Simulation summary

With r2SCAN, we obtain for tetragonal RhPt3 in I4/mmm, tetragonal a Curie temp. of 370 K, a T_MF of 467 K, a T_CW of 410 K and a spin-wave bandwidth of 802 meV.
With r2SCAN, we obtain for hexagonal RuZn15 in P-6m2, hexagonal a C11 of 162 GPa, a C12 of 75.1 GPa, a C13 of 80.4 GPa, a C33 of 177 GPa and a C44 of 42.9 GPa.
Calculations on rhombohedral Tb7RuI12 in R-3, rhombohedral with r2SCAN+rVV10 yield a net non-4f spin moment including spin–orbit interaction of 1.00 μB per formula unit.
With r2SCAN, we obtain for tetragonal CoGaGe in P4/nmm, tetragonal a C11 of 221 GPa, a C12 of 66.4 GPa, a C13 of 81.2 GPa, a C33 of 311 GPa, a C44 of 85.3 GPa and a C66 of 65.1 GPa.